{"formula": "beta-vanadium pentoxide", "case": "(001) face, terminated by a half layer of O, with O beneath, from the bulk band edges", "lab value": "V2O5 (Pmmn): electron affinity = 6.46 eV", "xc": "HSE", "electron affinity [eV]": 6.83}
{"formula": "orthorhombic lead uranate (PbUO4)", "sg": "Pbcm", "case": "uranium antisite on the lead site", "xc": "HSE", "remark": "further charges may be stable", "transition level above valence band (-1/-2) [eV]": 1.95, "transition level below conduction band (-1/-2) [eV]": 1.19}
{"formula": "monoclinic Nb3O5", "sg": "Cc", "case": "(102) face, Nb3O5-terminated, with Nb3O5 beneath", "xc": "r²SCAN", "mean surface energy [J/m²]": 1.43, "mean tensile surface stress averaged over directions [N/m]": -2.0}
{"formula": "monoclinic MgNb3O8", "sg": "Cm", "case": "(010) face, terminated by a half layer of MgNb3O8, with MgNb3O8 beneath", "xc": "r²SCAN", "tensile surface stress averaged over directions [N/m]": 1.5}
{"formula": "rhombohedral Ag2NiCr3Se8", "sg": "R-3m", "case": "(0001) face, terminated by a half layer of Ni, with Ag beneath", "xc": "r²SCAN", "surface energy [J/m²]": 0.62}
{"formula": "tetragonal FeV2O4", "sg": "I41/a", "case": "(110) face, terminated by a half layer of Fe, with V2O4 beneath", "xc": "r²SCAN+U", "moment within spheres of topmost atoms (Fe) [μB]": 3.16, "moment within spheres of topmost atoms (V) [μB]": 1.48}
{"formula": "quartz (silica)", "sg": "P3221", "case": "fluorine substitutional on oxygen complexed with a fluorine substitutional on oxygen", "xc": "HSE", "binding energy (positive if they attract) (F_O(+1) + F_O(+1) → F_O–F_O(+2)) [eV]": -0.59, "binding energy (positive if they attract) (F_O(-1) + F_O(+1) → F_O–F_O(0)) [eV]": 3.03, "binding energy (positive if they attract) (F_O(-1) + F_O(-1) → F_O–F_O(-2)) [eV]": -0.82}
{"formula": "tetragonal NiSi3P4", "sg": "I-42m", "case": "(001) face, terminated by 2 P, with 2 Si beneath", "xc": "r²SCAN", "work function [eV]": 5.16}